DFT results

With PBE, we obtain for NiMnCl4 [P2/m] a largest atomic moment of 4.35 μB and a magnetisation of 0.23 T.